r²SCAN predicts that Mo2Al3B10 (C2/m) has a magnetic moment of 0.0 μB per atom.
PBE0 predicts that simmonsite Na2LiAlF6 has a magnetic moment of 0.0 μB per atom.
r²SCAN gives BaSmCuFeO5 (P4mm) (remark: 4f moments left out) a magnetic moment of 0.0 μB per atom.
r2SCAN+D4 predicts that Zr2Te (P4/nmm) has a magnetic moment of 0.0 μB per atom.